Calculated properties

PBEsol predicts that barium manganese tungsten oxide (BaMnWO6) in P312, no. 149 ([11-20] axis strained by +2%, remaining dimensions unchanged) has a net spin moment of 0.3 Bohr magnetons per atom.

mTASK predicts that potassium niobium sulfide (KNbS3) in R-3, no. 148 (remark: doubtful) has a hole effective mass (harmonic mean over directions) of 0.791 mₑ.

HISS gives InAl3As4 in P3m1 a calculated Eg^dir of 2.242 eV.

MACE-MPA-0 (machine-learned potential) predicts that Sc2MgO4 in R3m has an average volume per atom of 12 Å^3/atom.

PBEsol gives LuSeF in P4/nmm (remark: doubtful) an ε(0) of 18.

r²SCAN predicts that Ti3IrAgIn3 intermetallic in P-6, no. 174 (remark: doubtful) has a bulk resistivity at room temperature of 132 μΩ-cm.

r²SCAN gives ordered In0.6Al0.4As0.2Sb0.8 in R3m, no. 160 (pressurized to 4.5 GPa) (remark: without LO-TO splitting) an ω_max(Γ) of 379 cm^-1.

r²SCAN gives NiZn3 intermetallic in I4/mmm, no. 139 a volumetric mass density of 8.416 g/cm³, an avg. NN distance rNN of 2.550 Å, an a of 3.607 Å, a c-axis lattice parameter of 7.731 Å and a mean Zn-site bond distance (CN = 12) of 2.612 Å.

LDA gives Pt3Se4Te2 in P3m1, no. 156 (pressurized to 1 GPa) an average volume per atom of 20 Å^3/atom.

SevenNet-l3i5 (machine-learned potential) gives TaRhNi2 intermetallic in P4/mmm, no. 123 a compression modulus of 238 GPa.

HSE06 predicts that Mg3AgZn2 intermetallic in P4/mmm, no. 123 (remark: doubtful: it includes the strain energy of another functional's geometry) has a formation energy from the elements of -0.1 eV atom⁻¹.

PBEsol predicts that BaCaBeSb2 in Cmc21 (at 1 GPa) has an average volume per atom of 28 Å^3/atom.

optB88-vdW predicts that Ca2Ag intermetallic in I4/mcm, no. 140 (remark: doubtful: it includes the strain energy of another functional's geometry) has a formation energy from the elements of -0.3 eV atom⁻¹.

AM05 gives ordered RbBeBr2.5Cl0.5 in Cm, no. 8 (remark: doubtful: it includes the strain energy of another functional's geometry) a ΔH_mix relative to RbBeCl3 (Cmc21) and RbBeBr3 (Cmc21) of -0.410 meV atom⁻¹.

HSE03 predicts that tantalum cobalt boride (TaCo2B2) in I4/mmm, no. 139 (under biaxial strain of -2.25% in the (110) plane) has a calculated VBM–CBM gap of 0.0 eV.

MS0 predicts that niobium titanium silicide (NbTiSi) in I4/mmm, no. 139 has a DOS near EF (about ±0.2 eV) of 0.597 states/eV per atom.